Computed values

## MgZn2Cr3O8 (space group R-3m)
r2SCAN+U results
shear modulus G: 84.4 GPa
E-modulus: 221 GPa
ν: 0.31
D_calc: 5.07 g/cm³
bulk modulus: 189 GPa
A^U: 0.39

## K2CrNp2S6 (space group C2/m)
r2SCAN+rVV10 results
Cr NQCC (absolute value): 3.70 MHz
highest Cr NQR frequency: 1.97 MHz

## Li4NiNbO6 (space group C2)
r2SCAN+U shifted to the HSE06 gap results
refractive index at 589 nm at 37° to the c axis: 2.15
refractive index at 589 nm for light polarized along b: 2.23
589 nm refractive index along an indicatrix axis inclined at 19° to a: 2.46

## C9H12N4O (space group P21)
r2SCAN+rVV10 results
stiffness coefficient c46: -1.8 GPa